- clean C54-TiSi2(001), reaction Ru(C6H6)(chd) → C12H13Ru* + H* (by C-H scission; Ru(C6H6)(chd) = (benzene)(1,3-cyclohexadiene)ruthenium), 1.57 nm² cell: RPBE//r2SCAN+rVV10 (remark: r2SCAN+rVV10 missed its lab check on barriers; a higher saddle may lie on the way; the adsorbed molecule has a nearly broken bond; the slab has a lower form) ΔE‡ (from the adsorbed state) 0.32 eV
- clean TiN(100) surface, reaction C5H9O2* → C5H9O* + O* at a full inhibitor layer of pivalic acid (bound by tBuCOOH → C5H9O2* + ½ H2; 3.9 per nm²), 1.78 nm² cell: r2SCAN+rVV10 (remark: this method missed its lab check on layers' densities and losses) activation barrier 1.98 eV
- amorphous MoO3 with 4.1 OH/nm² (model of the native oxide on Mo), reaction O-H* + Ru(EtCp)2 → O-Ru(EtCp)* + EtCpH (Ru(EtCp)2 = bis(ethylcyclopentadienyl)ruthenium) at a full inhibitor layer of bis(dimethylamino)dimethylsilane (bound by SiMe2(NMe2)2 + H* → SiC4H12N* + C2H7N; 2.0 per nm²), less one molecule per cell,, 1.46 nm² cell: HSE06-D3(BJ)//r2SCAN+rVV10 (remark: not checked against measurements; from a constrained structure, not a true saddle; one patch of a glass that a learned potential made; the adsorbed precursor is ionized, so this holds only at about one per cell) ΔE‡ (from the adsorbed state) 2.38 eV
- amorphous HfO2 with 6.7 OH per nm², reaction Ge2H6 → GeH2(GeH3)* + H*, 1.19 nm² cell: rev-vdW-DF2//r2SCAN+rVV10 (remark: r2SCAN+rVV10 missed its lab check on barriers; one patch of a glass that a learned potential made; other bonds change too) ΔE‡ (from the adsorbed state) 1.44 eV, transition-state energy relative to the separated reactants 0.94 eV
- amorphous Al2O3 with 7.2 F per nm², reaction F* + Hf(MeCp)2Me(OMe) → OMe* + Hf(MeCp)2MeF (Hf(MeCp)2Me(OMe) = methoxo(methyl)bis(methylcyclopentadienyl)hafnium), 2.22 nm² cell: optB88-vdW//r2SCAN+rVV10 (remark: r2SCAN+rVV10 missed its lab check on barriers; a higher saddle may lie on the way; one patch of a glass that a learned potential made; the slab has a lower form) ΔE‡ (from the adsorbed state) 1.26 eV, transition-state energy relative to the separated reactants -1.09 eV
- bare copper(111), reaction Mo(C6H6)2 → Mo(C6H6)* + C6H6*, 0.88 nm² cell: r2SCAN+rVV10 (remark: this method missed its lab check on barriers; a lower path may exist; crowded by its periodic images) ΔE‡ (from the adsorbed state) 1.45 eV
- distorted bare cubic TaN(100) surface, reaction Hf(NEtMe)4 → Hf(NEtMe)3* + NEtMe* (Hf(NEtMe)4 = tetrakis(ethylmethylamido)hafnium), 1.54 nm² cell: r2SCAN+rVV10 (remark: this method missed its lab check on barriers; a structure isn't fully relaxed; an approximate top, which may be no true saddle; the ideal slab's distortion is peculiar to this cell) ΔE‡ (from the adsorbed state) 0.41 eV, transition-state energy relative to the separated reactants -3.46 eV
- W(110), with half a layer of O in threefold hollows (2×1), reaction RuCp2 → Ru(C5H5)* + C5H5* (RuCp2 = bis(cyclopentadienyl)ruthenium), 1.13 nm² cell: RPBE//r2SCAN+rVV10 (remark: r2SCAN+rVV10 missed its lab check on barriers; a lower path may exist; the saddle may be that of another motion) ΔE‡ (from the adsorbed state) 2.46 eV, transition-state energy relative to the separated reactants 2.81 eV
- Si(110), with one H on each top Si atom, reaction Ge2H6 → GeH2(GeH3)* + H* (opening one of the surface's Si-Si bonds), 1.25 nm² cell: optB88-vdW//r2SCAN+rVV10 (remark: r2SCAN+rVV10 missed its lab check on barriers; a higher saddle may lie on the way; other bonds change too) ΔE‡ (from the adsorbed state) 2.32 eV, transition-state energy relative to the separated reactants 1.96 eV
- methylated amorphous SiO2 (a model of SiOCH), with 2.8 Si-CH3 and 1.4 OH per nm², reaction O-[C3H9Si]* + Cu(hfac)2 → O-Cu(hfac)* + [C3H9Si]hfac (Cu(hfac)2 = bis(hexafluoroacetylacetonato)copper) at a full inhibitor layer of (dimethylamino)trimethylsilane (bound by SiMe3(NMe2) + H* → SiC3H9* + C2H7N; 0.7 per nm²), 1.45 nm² cell: HSE06-D3(BJ)//r2SCAN+rVV10 (remark: not checked against measurements; an unconfirmed saddle; crowded by its periodic images; one patch of a glass that a learned potential made; the slab may have a lower form) ΔE‡ (from the adsorbed state) 2.11 eV
- O-MoOF3* product of O-H* + MoOF4 → O-MoOF3* + HF on hydroxylated monoclinic ZrO2(-111) with 4.5 bridging OH/nm², reaction MoOF3* + H2 → MoHOF2* + HF, 1.33 nm² cell: rev-vdW-DF2//r2SCAN+rVV10 (remark: not checked against measurements; includes a rearrangement of the surface; the saddle may be that of another motion) ΔE‡ (from the adsorbed state) 1.23 eV
- clean NiAl(110) surface, reaction MoOCl4 → MoCl4* + O*, 0.92 nm² cell: rev-vdW-DF2//r2SCAN+rVV10 (remark: r2SCAN+rVV10 missed its lab check on barriers; a higher saddle may lie on the way) ΔE‡ (from the adsorbed state) 0.48 eV, transition-state energy relative to the separated reactants -2.29 eV
- bare NiSi(010) surface, indexed in Pnma with b as the shortest axis, reaction Hf(NMe2)4 → Hf(NMe2)3* + NMe2* (with further changes of bonds; Hf(NMe2)4 = tetrakis(dimethylamido)hafnium), 1.13 nm² cell: RPBE//r2SCAN+rVV10 (remark: r2SCAN+rVV10 missed its lab check on barriers; a lower path may exist; crowded by its periodic images; other bonds change too; the slab has a lower form) ΔE‡ (from the adsorbed state) 1.18 eV, transition-state energy relative to the separated reactants 1.07 eV
- hydroxylated w-ZnO(0001) with 5.6 bridging OH nm⁻², reaction Mo(CO)6 → MoC6O6* (in which the surface's O-H bond parts), 1.08 nm² cell: optB88-vdW//r2SCAN+rVV10 (remark: r2SCAN+rVV10 missed its lab check on barriers; the polar slab has an unscreened field) ΔE‡ (from the adsorbed state) 0.27 eV, transition-state energy relative to the separated reactants -0.30 eV
- bare WC(0001), ending in W, reaction RuCp2 → C10H9Ru* + H* (by C-H scission; RuCp2 = bis(cyclopentadienyl)ruthenium), 0.88 nm² cell: RPBE//r2SCAN+rVV10 (remark: r2SCAN+rVV10 missed its lab check on barriers; a lower, reacted state exists; the adsorbed molecule has a nearly broken bond; the saddle may be that of another motion) ΔE‡ (from the adsorbed state) 0.46 eV
- Ru(EtCp)(NC4H4)-exposed amorphous Ta2O5 (4.7 OH·nm⁻²) carrying O-Ru(EtCp)* from reaction with O-H*, with pyrrole released, reaction Ru(EtCp)* + H2 → RuH(EtCp)* + H* (with that H on an atom that held the fragment), 1.27 nm² cell: rev-vdW-DF2//r2SCAN+rVV10 (remark: not checked against measurements; one patch of a glass that a learned potential made; the slab has a lower form) ΔE‡ (from the adsorbed state) 1.23 eV, transition-state energy relative to the separated reactants 0.92 eV, energy change of reaction from isolated reactants to adsorbed products 0.33 eV
- bare cobalt(0001), reaction CCTBA → C12H9Co2O6* + H* (by C-H scission; CCTBA = dicobalt hexacarbonyl tert-butylacetylene), 1.47 nm² cell: RPBE//r2SCAN+rVV10 (remark: r2SCAN+rVV10 missed its lab check on barriers) ΔE‡ (from the adsorbed state) 0.36 eV, transition-state energy relative to the separated reactants -0.28 eV
- Si0.5Ge0.5(100), with OH on each dimer's Si and H on its Ge, on alternate sides of the row, reaction Ge-H* + Hf(NMe2)4 → Ge-Hf(NMe2)3* + HNMe2 (Hf(NMe2)4 = tetrakis(dimethylamido)hafnium), 1.22 nm² cell: ωB97M-V//r2SCAN+rVV10 (remark: r2SCAN+rVV10 missed its lab check on barriers; one random arrangement of the alloy) ΔE‡ (from the adsorbed state) 0.90 eV, transition-state energy relative to the separated reactants -0.32 eV
- (0001) surface of ruthenium with all fcc hollow sites occupied by hydrogen atoms, reaction MoOCl4 → MoCl4* + O*, 1.01 nm² cell: optB88-vdW//r2SCAN+rVV10 (remark: r2SCAN+rVV10 missed its lab check on barriers; crowded by its periodic images; the adsorbed molecule is an ion) ΔE‡ (from the adsorbed state) 1.75 eV
- amorphous TiO2 with 4.1 OH per nm² after the reaction O-H* + Mo(PhEt)2 → O-Mo(PhEt)(PhEt·H)*, reaction Mo(PhEt)(PhEt·H)* + H2 → Mo(PhEt·H)(H2)* + PhEt (with the co-reactant's H-H bond parted), 1.46 nm² cell: r2SCAN+rVV10 (remark: not checked against measurements; a higher saddle may lie on the way; a lower path may exist; an unconfirmed saddle; its electronic state is in doubt; one patch of a glass that a learned potential made; the precursor's own reaction is doubtful) ΔE‡ (from the adsorbed state) 1.17 eV, transition-state energy relative to the separated reactants 1.09 eV
- amorphous InGaZnO4 with 6.9 OH per nm², reaction Hf(OtBu)4 → Hf(OtBu)3* + OtBu* (with one of the surface's OH pulled off it and onto the Hf in the product's settled form; Hf(OtBu)4 = tetrakis(tert-butoxo)hafnium), 2.33 nm² cell: ωB97M-V//r2SCAN+rVV10 (remark: r2SCAN+rVV10 missed its lab check on barriers; a lower path may exist; includes a rearrangement of the surface; one patch of a glass that a learned potential made; the adsorbed molecule has a nearly broken bond; the slab has a lower form) ΔE‡ (from the adsorbed state) 1.66 eV
- AlN(0001), with NH2 on three in four of the top Al atoms and NH3 on the rest, carrying the product of N-H* + MoO2(acac)2 → N-MoO(OH)(acac)2*, reaction MoO(OH)(acac)2* + H2 → MoHO(OH)(acac)* + Hacac, 1.00 nm² cell: optB88-vdW//r2SCAN+rVV10 (remark: not checked against measurements; an unconfirmed saddle; the adsorbed and transition states count from slightly different forms of the surface; the polar slab has an unscreened field; the precursor's own reaction is doubtful; the saddle covers only part of the step) ΔE‡ (from the adsorbed state) 0.97 eV
- amorphous Si2N2O substrate exposing 1.7 NH2, 3.4 OH and 3.4 NH sites per square nanometer, reaction O-H* + Ru(PhEt)(Et-chd) → O-Ru(Et-chd)(PhEt·H)* (Ru(PhEt)(Et-chd) = (1-ethyl-1,4-cyclohexadiene)(ethylbenzene)ruthenium), 1.18 nm² cell: optB88-vdW//r2SCAN+rVV10 (remark: r2SCAN+rVV10 missed its lab check on barriers; a higher saddle may lie on the way; a lower path may exist; an unconfirmed saddle; crowded by its periodic images; its edge-sharing tetrahedra may be unusually reactive; one patch of a glass that a learned potential made; the slab has a lower form) ΔE‡ (from the adsorbed state) 1.45 eV, transition-state energy relative to the separated reactants 0.27 eV
- Cu2O(100) with 5.6 bridging OH per nm² (a model of copper's native oxide), carrying the product of O-H* + CoCp2 → O-Co(C5H5)* + CpH, reaction Co(C5H5)* + H2 → CoH(C5H5)* + H* (with that H on an atom that held the fragment), 1.43 nm² cell: rev-vdW-DF2//r2SCAN+rVV10 (remark: not checked against measurements; a bond of the adsorbed molecule is much longer than in the gas; a spin crossing wasn't calculated; the precursor's own reaction is doubtful) ΔE‡ (from the adsorbed state) 0.72 eV